Simulation summary

tetragonal Mg1 Ni4 P2 [P4$_2$/mnm], Cd substituting for Mg (Cd$_{Mg}$), site fraction 1/4 / GGA-PBEsol / DOS within ~0.4 eV of E$_F$: 0.527 states/eV per atom
monoclinic Ag7 Ba1 Zn5 [Cm] / HSEsol / DOS within ~0.4 eV of E$_F$: 0.321 states/eV per atom
InAlPSb [P3m1], neutral In vacancy, 36-atom cell / GGA-PBEsol / DOS within ~0.4 eV of E$_F$: 0.187 states/eV per atom
Ir3B2 [Fdd2], neutral He interstitial, 30-atom cell / HSE / DOS within ~0.4 eV of E$_F$: 0.348 states/eV per atom
Ti2Pd3Te8Se2 [P3m1] / rVV10 / DOS within ~0.4 eV of E$_F$: 0.672 states/eV per atom
orthorhombic Pt1 Si1 Y1 [Pnma], neutral Y self-interstitial (Y$_{i}$), calculated in a cell of 24 atoms / HSE / DOS within ~0.4 eV of E$_F$: 0.310 states/eV per atom
In5S8 [I-4m2], Al substituting for In (4-fold site), 1 in 10 / r²SCAN / DOS within ~0.4 eV of E$_F$: 0.657 states/eV per atom
monoclinic Nb6 Si5 [C2/c] / GGA-PBEsol / DOS within ~0.4 eV of E$_F$: 0.532 states/eV per atom
orthorhombic As2 Pd5 Sn1 [Immm] / mBEEF / DOS within ~0.4 eV of E$_F$: 0.477 states/eV per atom
orthorhombic Al2 Co1 Cu1 [Cmme] / r²SCAN / DOS within ~0.4 eV of E$_F$: 0.148 states/eV per atom / G$_{VRH}$: 98.23 GPa / Young's modulus (Voigt–Reuss–Hill average): 245.6 GPa / Poisson's ratio (Hill): 0.250 / longitudinal wave speed c$_L$ in a polycrystal: 6.991 km/s / isotropic aggregate V$_S$: 4.035 km/s
YPdGa2 [Cmcm], neutral Y-on-Pd antisite, 32-atom cell / mTASK / DOS within ~0.4 eV of E$_F$: 0.340 states/eV per atom
WPO5 [C2/c] / r2SCAN+D3(BJ)-ATM (remark: doubtful: it relaxed to a cell whose proportions differ from the given one's by over 8%) / DOS within ~0.4 eV of E$_F$: 0.431 states/eV per atom
PdAl5 [I4/mcm], neutral Al vacancy (10-fold site), 48-atom cell / LDA / DOS within ~0.4 eV of E$_F$: 0.306 states/eV per atom
rhombohedral Pt3 Se4 Te2 [R3], S substituting for Te (S$_{Te}$) (site 2 of 2), site fraction 1/8 / r2SCAN+D3(BJ) / DOS within ~0.4 eV of E$_F$: 0.276 states/eV per atom
triclinic Nb2 S5 Se3 W2 [P1] / optB88-vdW / DOS within ~0.4 eV of E$_F$: 0.393 states/eV per atom
orthorhombic Au5 Mg1 Pd2 [Pbam], neutral Mg on the Pd site (Mg$_{Pd}$), calculated in a cell of 32 atoms / r2SCAN+D3(BJ) / DOS within ~0.4 eV of E$_F$: 0.262 states/eV per atom
BaZn2Ga5 [Immm] / HSE / DOS within ~0.4 eV of E$_F$: 0.238 states/eV per atom
tetragonal Ba3 Ca1 [P4/mmm], neutral Ba on the Ca site (Ba$_{Ca}$), calculated in a cell of 32 atoms / r²SCAN / DOS within ~0.4 eV of E$_F$: 1.458 states/eV per atom
Ba2RuRhGe2 [P-4m2], neutral Rh-on-Ru antisite, 24-atom cell / GGA-PBEsol / DOS within ~0.4 eV of E$_F$: 0.598 states/eV per atom
orthorhombic P3 Pd1 Si2 [Imm2], C substituting for P (C$_{P}$) (next to 2 Pd and 2 Si), site fraction 1/15 / r2SCAN+SOC (remark: doubtful: the average over energy may be far from the value at the Fermi level itself, and can even change the other way) / DOS within ~0.4 eV of E$_F$: 0.188 states/eV per atom
hexagonal Fe6 Ge6 U1 [P6/mmm], Si substituting for Ge (Si$_{Ge}$) (site 3 of 3), with 16.7% silicon / r²SCAN / DOS within ~0.4 eV of E$_F$: 0.717 states/eV per atom / degree of spin polarisation around E$_F$: 0.86 % / net spin magnetization integrated over the cell: 15.73 Bohr magnetons / maximum local spin moment: 2.516 Bohr magnetons
tetragonal Mg4 Pd2 Sr1 [P4$_2$/mnm], Ni substituting for Pd (Ni$_{Pd}$), site fraction 1/8 / GGA-PBEsol / DOS within ~0.4 eV of E$_F$: 0.432 states/eV per atom
tetragonal Au1 Pd6 Zn1 [P4/mmm], neutral Pd on the Au site (Pd$_{Au}$), calculated in a cell of 32 atoms / r²SCAN / DOS within ~0.4 eV of E$_F$: 0.945 states/eV per atom
TaS2 [R-3m], O substituting for S, 12.5% O / r2SCAN+D3(BJ) / DOS within ~0.4 eV of E$_F$: 0.445 states/eV per atom